trigonal TiPBr in P3m1, #156; MACE-MPA-0+D3(BJ) (machine-learned potential); bulk modulus 35 GPa